{"compound": "orthorhombic Pd3ZnO6", "space_group": "Cmmm, #65", "method": "GGA-PBEsol", "incompressibility [GPa]": 201}
{"compound": "tetragonal NiPdZn2As2", "space_group": "P-4m2, #115", "method": "HSE12s", "incompressibility [GPa]": 116}